Simulation summary

Compound; Symmetry; Theory; Remark; B/G ratio; Longitudinal sound velocity vL [km s⁻¹]; Transverse speed of sound [km s⁻¹]; Average elastic wave velocity vm [km s⁻¹]; TD [K]; κph,min [W/(m K)]
alpha′H-Ca₂SiO₄; -; DFT-r2SCAN; -; 2.33; 7.40; 3.87; 4.33; 548; 1.5
MnCoGe4; I4/m; DFT-r2SCAN; metallic, and in good metals electrons carry most of the heat; 1.66; 4.93; 2.85; 3.16; 381; 0.97
Ca₃AsN; Pnma; DFT-r2SCAN; -; 1.32; 6.35; 3.90; 4.30; 462; 1.0
NbVB₃ (niobium vanadium boride); Cmcm; DFT-r2SCAN; metallic, and in good metals electrons carry most of the heat; 1.26; 9.70; 6.03; 6.64; 945; 2.8